Calculated properties

Task: estimate the PBE result for germanium-I (at 8 GPa).
Answer: calculated VBM–CBM gap 0.33 eV

Q: What does LDA give for Cs3As [Fm-3m]?
A: The hole effective mass m_h* harmonically averaged over directions is 0.587 m₀.

Task: estimate the PBEsol result for Mg3CdZn2Te6 [P3m1].
Answer: lowest zone-center optical phonon frequency (negative if imaginary) 15.95 1/cm

Q: What does PBEsol give for Ba₂CoVO₆ [Pmm2, orthorhombic]?
A: The crystallographic density D_x is 6.508 g/cm³, the average nearest-neighbor distance is 2.020 Å, the a is 3.820 Å, the unit cell dimension b is 8.064 Å, the unit-cell edge length c is 3.980 Å and the average nearest-neighbor distance at the 6-coordinate Co site is 2.038 Å.

Q: What does PBE give for PdNi₂ [Immm, orthorhombic] (-0.75% uniaxial strain along [001]) (remark: doubtful)?
A: The applied uniaxial stress (σ > 0 for tension) is -1.251 GPa.

Task: estimate the MACE-MPA-0 (machine-learned potential) result for YPbPS [P4/mmm, tetragonal].
Answer: lowest zone-center optical phonon frequency (negative if imaginary) 60.42 1/cm

Q: What does GFN1-xTB (tight binding) give for ScIn7N8 [C2/m] (-2% uniaxial strain along [001])?
A: The strain energy is 3.310 meV/atom and the applied uniaxial stress (σ > 0 for tension) is -4.856 GPa.

Task: estimate the HSE06@PBE result for CaPbHf₂O₆ [Pmm2, orthorhombic].
Answer: calculated VBM–CBM gap 4.71 eV

Q: What does PBE give for Sr2AlSbO6 [Fm-3m] (at 15 GPa) (remark: doubtful)?
A: The hole effective mass m_h* harmonically averaged over directions is 0.919 m₀.

Task: estimate the PBEsol result for SnGeS2 [Pm].
Answer: atomic volume 21.2 Å3/atom

Q: What does PBEsol give for Cd2SeTe [R-3m]?
A: The crystallographic density D_x is 7.321 g/cm³, the average nearest-neighbor distance is 2.870 Å, the a is 4.079 Å, the unit-cell edge length c is 20.38 Å and the average nearest-neighbor distance at the 6-coordinate Cd site is 2.905 Å.

Q: What does PBE give for CsSnClI₂ [Pmmm, orthorhombic]?
A: The distance from Cl to its farthest first-shell neighbor is 2.766 Å.

Q: What does MACE-MPA-0+D3(BJ) (machine-learned potential) give for trigonal elemental selenium [P3₂21, trigonal] (+1% uniaxial strain along [0001]) (remark: doubtful: it relaxed to a cell whose proportions differ from the given one's by over 8%)?
A: The strain energy is 0.268 meV/atom and the applied uniaxial stress (σ > 0 for tension) is 0.300 GPa.

Experimentally, SiC (P63mc) has a band gap of 3.0 eV (6H, 298 K).
Task: estimate the PBE+D3 result for moissanite-6H (carborundum).
Answer: calculated VBM–CBM gap 2.21 eV

Task: estimate the PET-OMAD-S (machine-learned potential) result for Si6C5Ge [Pmm2].
Answer: E_form -0.05 eV per atom

Q: What does PBE give for rock salt scandium monoarsenide (remark: without LO-TO splitting)?
A: The highest-frequency Γ mode without LO–TO splitting is 234 1/cm.